First-principles data

amorphous InGaZnO4, O atom (bonded to 3 In and 1 Ga; 2.98 Å from the defect) at interstitial H (charge -1; as H on metal; nearest metals Zn at 1.6 Å, In at 2.1 Å, Zn at 2.8 Å, In at 3.0 Å and Ga at 3.3 Å); r2SCAN (remark: such values missed their lab check; a learned potential made the glass; usually not the lowest form at this charge); quadrupole coupling C_Q of ¹⁷O: 3.63 MHz; field-gradient asymmetry η: 0.21
amorphous In-Ga-Zn oxide (In:Ga:Zn = 2:1:1), O atom (bonded to 2 In and 2 Zn; 3.37 Å from the defect) at interstitial H (charge -1; as H on metal; nearest metals Ga at 1.8 Å, In at 2.1 Å, Zn at 2.6 Å, Zn at 2.7 Å and In at 3.0 Å); HSE06 on r2SCAN geometries (remark: such values missed their lab check; a learned potential made the glass; usually not the lowest form at this charge); quadrupole coupling C_Q of ¹⁷O: 2.41 MHz
amorphous In-Zn oxide (In:Zn = 1:1), O atom (bonded to 3 In and 1 Zn; 2.46 Å from the defect) at an O vacancy holding two H (charge 0; as two H on metals; the missing O was bonded to 3 In and 1 Zn; nearest metals Zn at 1.9 Å, In at 2.1 Å, In at 2.2 Å, In at 2.7 Å and Zn at 3.2 Å); LAK on r2SCAN geometries (remark: such values missed their lab check; a learned potential made the glass); quadrupole coupling C_Q of ¹⁷O: 1.27 MHz
non-crystalline In–Ga–Zn oxide with [In]:[Ga]:[Zn] = 3:1:1, O atom (bonded to 2 In and 1 Ga at 1.85 to 2.19 Å), pristine, quenched model 2; LAK on r2SCAN geometries (remark: such values missed their lab check; a learned potential made the glass); quadrupole coupling C_Q of ¹⁷O: 5.14 MHz
amorphous In-Ga mixed oxide with a molar In-to-Ga ratio of 2:1, O atom (bonded to 3 Ga; to 1 In and 2 Ga without the defect; 3.23 Å from the defect) at interstitial H (charge +1; as a hydroxyl; nearest metals Ga at 2.3 Å, Ga at 2.5 Å, In at 2.7 Å, In at 3.1 Å and In at 3.3 Å); r2SCAN (remark: such values missed their lab check; a learned potential made the glass; includes a lasting rearrangement of the glass); quadrupole coupling C_Q of ¹⁷O: 5.49 MHz; field-gradient asymmetry η: 0.34
non-crystalline In–Ga–Zn oxide with [In]:[Ga]:[Zn] = 5:1:3, O atom (bonded to 3 In and 1 Zn; 2.75 Å from the defect) at an O vacancy holding two H (charge +2; as one H on metal and a hydroxyl; the missing O was bonded to 2 In and 1 Zn; nearest metals In at 2.0 Å, In at 2.1 Å, Zn at 2.3 Å, In at 3.2 Å and Zn at 3.3 Å); LAK on r2SCAN geometries (remark: such values missed their lab check; a learned potential made the glass); quadrupole coupling C_Q of ¹⁷O: -1.53 MHz
non-crystalline In–Ga–Zn oxide with [In]:[Ga]:[Zn] = 4:2:3, O atom (bonded to 2 In and 2 Ga at 1.87 to 2.47 Å), pristine, quenched model 3; HSE06 on r2SCAN geometries (remark: such values missed their lab check; a learned potential made the glass); quadrupole coupling C_Q of ¹⁷O: -2.81 MHz
non-crystalline In–Ga–Zn oxide with [In]:[Ga]:[Zn] = 1:3:2, O atom (bonded to 1 In and 2 Ga at 1.84 to 2.12 Å), pristine, quenched model 5; LAK on r2SCAN geometries (remark: such values missed their lab check; a learned potential made the glass); quadrupole coupling C_Q of ¹⁷O: 5.75 MHz
non-crystalline In–Ga–Zn oxide with [In]:[Ga]:[Zn] = 4:1:1, O atom (bonded to 2 In and 2 Ga at 1.90 to 2.51 Å), pristine, quenched model 3; r2SCAN with semicore states (remark: such values missed their lab check; a learned potential made the glass); quadrupole coupling C_Q of ¹⁷O: 3.71 MHz
non-crystalline In–Ga–Zn oxide with [In]:[Ga]:[Zn] = 1:1:2, O atom (bonded to 2 Ga and 1 Zn; 2.69 Å from the defect) at interstitial H (charge -1; as a hydroxyl; nearest metals Ga at 2.4 Å, In at 2.6 Å, Zn at 2.9 Å, Ga at 3.1 Å and Ga at 3.3 Å); LAK on r2SCAN geometries (remark: such values missed their lab check; a learned potential made the glass; metals trap two of the electrons, and in HSE06 such forms are almost never as stable as charge +1; includes a lasting rearrangement of the glass); quadrupole coupling C_Q of ¹⁷O: -4.46 MHz
Ga2O3 in the amorphous phase, O atom (of a hydroxyl; neighbours Ga at 1.89 Å (which has 4 O), Ga at 1.99 Å (5 O); H at 0.985 Å; 0.98 Å from the defect) at interstitial H (charge +1; as a hydroxyl; nearest metals Ga at 2.4 Å, Ga at 2.5 Å, Ga at 2.8 Å, Ga at 3.3 Å and Ga at 3.3 Å); r2SCAN (remark: such values missed their lab check; a learned potential made the glass; includes a lasting rearrangement of the glass; the sign means little, as η is near 1); quadrupole coupling C_Q of ¹⁷O: 5.94 MHz; field-gradient asymmetry η: 0.93
non-crystalline In–Ga–Zn oxide with [In]:[Ga]:[Zn] = 1:3:6, O atom (bonded to 2 In and 1 Zn; 3.62 Å from the defect) at interstitial H (charge +1; as a hydroxyl; nearest metals Ga at 2.4 Å, Zn at 2.4 Å, Zn at 2.6 Å, Ga at 3.2 Å and Zn at 3.4 Å); r2SCAN (remark: such values missed their lab check; a learned potential made the glass); quadrupole coupling C_Q of ¹⁷O: 5.98 MHz; field-gradient asymmetry η: 0.49
non-crystalline In–Ga–Zn oxide with [In]:[Ga]:[Zn] = 2:2:1, O atom (bonded to 2 In and 1 Ga at 1.83 to 2.11 Å), pristine, quenched model 8; LAK on r2SCAN geometries (remark: such values missed their lab check; a learned potential made the glass); quadrupole coupling C_Q of ¹⁷O: 5.68 MHz